First-principles data

Compound  Symmetry  System  Functional  Remark  Result  experiment
cubic Sc6Al2N  Fm-3m  neutral interstitial H atom, relative to the pure elements, supercell of 36 atoms  HSE06 hybrid DFT  doubtful: it includes the strain energy of another functional's geometry  formation energy -0.60 eV  -
tetragonal Au2AgZn  P4/mmm  (110) slab, slab thickness = 6.3 Å  r2SCAN meta-GGA  -  mean distance to the nearest neighbour 2.698 Å; distance between the film's outermost nuclei 4.535 Å; shortest distance between two atoms 2.608 Å  -
tetragonal V8Cr  I4/mmm  (100) slab, slab thickness = 17.7 Å  DFT-LDA  -  density of states within about 0.2 eV of the Fermi level 1.367 states/eV per atom  -
YPd3Au4  I4/mmm  -  DFT (PBEsol)  -  calculated band gap 0.00 eV  -
stannite Cu2CdSnSe4  I-42m  Mn substituting for Sn, 1 in 4  TM  doubtful: it includes the strain energy of another functional's geometry  substitution energy 0.48 eV  -
monoclinic Mg3Cd2Zn3O8  Pm  neutral Mg vacancy defect (site 3 of 3), calculated in a cell of 32 atoms  DFT (PBEsol)  -  calculated widest gap near the Fermi level 0.655 eV; calculated gap between filled and empty levels 0.000 eV  -
CaPdRhGe2  I-4m2  neutral Ca interstitial, 25-atom cell  optB88-vdW  -  density of states within about 0.4 eV of the Fermi level 0.454 states/eV per atom  -
hexagonal BaCaNi4Ge2  P-6m2  (11-20) slab, slab thickness = 6.1 Å  HSE12s  doubtful: it includes the strain energy of another functional's geometry  surface energy 1.11 J/m²  -
orthorhombic La5CoAu2  Pbam  (100) slab, slab thickness = 9.0 Å  DFT (PBEsol)  -  work function 2.75 eV  -
orthorhombic K2TaNbO6  Imm2  Ba at the K position, 1 in every 8 substituted  HSE06 hybrid DFT  -  calculated widest gap near the Fermi level 3.221 eV; calculated gap between filled and empty levels 0.000 eV  undoped KTa0.5Nb0.5O3 (alloy): band gap = 3.6 eV
monoclinic InGaAl4Sb2As4  Cm  -  PBEsol+D3  doubtful: it includes the strain energy of another functional's geometry  formation energy -0.27 eV per atom  -
Mn8N  -  (111) film, about 8 Å thick, with Fe for the outermost Mn  PBEsol+DMFT  -  largest lasting moment of a d shell in the paramagnet 2.062 μB; largest instantaneous moment of a d shell 2.549 μB; mass enhancement of the quasiparticles 3.115  -
SrMg2N2  P4mm  neutral Li interstitial, 30-atom cell, from the pure elements  PBEsol+D3  doubtful: it includes the strain energy of another functional's geometry  formation energy 0.40 eV  -
tetragonal Ti2NbSi2  P4/mbm  -  DFT-LDA  -  density of states within about 0.4 eV of the Fermi level 0.525 states/eV per atom  -
orthorhombic perovskite sodium iron trifluoride  -  (100) slab, slab thickness = 5.7 Å  DFT (PBEsol)  -  electron affinity 3.40 eV  -
Ti8Al  I4/mmm  -  HSE06 hybrid DFT  -  density of states within about 0.4 eV of the Fermi level 0.749 states/eV per atom  -